Calculated properties

Calculations on rhombohedral BaBiO3 (R-3) with r2SCAN+D3(BJ) yield a calculated Eg of 0.37 eV.
With r2SCANh, we obtain for Ca2LaNbO6 (R3) (+2% biaxial strain in the (0001) plane) a calculated minimum direct energy gap of 5.102 eV.